DFT results

Task: estimate the r²SCAN result for AgCuHgF6 (space group P42nm).
Answer: energy above hull (E_hull) 32 meV atom⁻¹, cohesion energy 2.96 eV per atom, mass density 6.36 g/cm3 and formation enthalpy with spin-orbit coupling -1.562 eV per atom

Q: What does r²SCAN give for wolframite-type GaTaO4 (space group P2/c)?
A: The shear elastic modulus is 95.3 GPa, the modulus of elasticity in tension is 250 GPa, the ν is 0.31, the mass density is 8.22 g/cm3, the bulk modulus −V(∂P/∂V) is 221 GPa and the AU is 0.25.

Q: What does r²SCAN+U give for β-KCeF4?
A: The hole mass along the b-axis is 17 m0.

Task: estimate the r²SCAN result for Ba3MgRh2O9 (space group P-3m1, #164).
Answer: maximum local spin magnetic moment μ_spin within a sphere 0.85 μB